DFT results

According to r2SCAN meta-GGA, In substituting for Ca in CaB2C2 (I4/mcm) (1 in 8) has a substitution energy of 4.60 eV.
According to MS-B86bl, Pb$_{\mathrm{In}}$ in InAl$_5$N$_5$As (P3m1) (1 in 4) has a substitution energy of 1.14 eV.
At the PET-OMat-S (machine-learned potential) level, Ni$_{\mathrm{Fe}}$ in iron monoboride (Cmcm) (1 in 12) shows a substitution energy of 0.39 eV.
At the r²SCAN+D3(BJ)-ATM level, Hf$_{\mathrm{In}}$ in zinc-blende indium arsenide (1 in 27) (remark: doubtful) shows a substitution energy of 0.25 eV.
At the MACE-MPA-0 (machine-learned potential) level, Re$_{\mathrm{Mo}}$ (next to 2 Mo and 6 Ta) in intermetallic TaMo$_2$ (P-3m1) (1 in 24) shows a substitution energy of -0.36 eV.
According to HSE06 hybrid DFT, S$_{\mathrm{Se}}$ (site 2 of 3) in SnPSe$_3$ (P2$_1$/c) (1 in 24) has a substitution energy of -0.15 eV.
At the MACE-MPA-0 (machine-learned potential) level, La substituting for Ba in Ba3Pt4Sn4 (I-42m) (1 in 9) shows a substitution energy of -0.14 eV.
According to HSE06 hybrid DFT, Sn substituting for Bi in K2ScBiTe4 (P2/m) (1 in 4) (remark: doubtful: it includes the strain energy of another functional's geometry) has a substitution energy of 0.48 eV.
At the AM05 level, Sn$_{\mathrm{As}}$ in La$_2$Pd$_2$PAsO$_2$ (P4mm) (1 in 4) (remark: doubtful: it includes the strain energy of another functional's geometry) shows a substitution energy of 0.20 eV.
At the HSE06+D3(BJ) level, Zn$_{\mathrm{Al}}$ in magnesium aluminum selenide Mg$_2$Al$_2$Se$_5$ (P-3m1) (1 in 8) (remark: doubtful: it includes the strain energy of another functional's geometry) shows a substitution energy of 1.50 eV.
According to r2SCAN meta-GGA, Ca$_{\mathrm{Ba}}$ in barium lanthanum telluride BaLaTe$_2$ (R3m) (1 in 7) (remark: doubtful: it includes the strain energy of another functional's geometry) has a substitution energy of 0.76 eV.
At the rSCAN level, Al substituting for Si in BaIr4Si4 (I4/m) (1 in 12) (remark: doubtful: it includes the strain energy of another functional's geometry) shows a substitution energy of -0.01 eV.
According to rev-vdW-DF2, Cd$_{\mathrm{Li}}$ in intermetallic KLi$_2$AcBi$_2$ (P-3m1) (1 in 8) (remark: doubtful: it includes the strain energy of another functional's geometry) has a substitution energy of 0.91 eV.
At the rMS-RPBEl level, Mn$_{\mathrm{Rh}}$ in intermetallic Ru$_2$RhAl$_3$ (P4/mmm) (1 in 4) (remark: doubtful: it includes the strain energy of another functional's geometry) shows a substitution energy of 1.60 eV.
At the r²SCAN+rVV10 level, Cd$_{\mathrm{In}}$ in D019 Ni$_3$In (1 in 6) shows a substitution energy of 0.82 eV.
According to PET-OMat-S (machine-learned potential), In$_{\mathrm{Pd}}$ (next to 4 Al and 8 Pd) in intermetallic TaPd$_6$Al (P4/mmm) (1 in 24) has a substitution energy of 0.78 eV.